Q: What does DD-PBE0 on HSE06 geometries give for interstitial Hf in diamond cubic Si (space group Fd-3m) (charge +2, spin 1, about C3v symmetry, nucleus: Si with 4 Si at 2.35 to 2.36 Å, 5.96 Å from the atom with the most spin, mean of 3 alike) (remark: the ground state is unsure; the isotropic part lacks core polarization)?
A: The isotropic ²⁹Si hyperfine parameter A_iso is -6.98 MHz and the axial component b of the ²⁹Si hyperfine tensor (A∥ = a + 2b) is -0.31 MHz.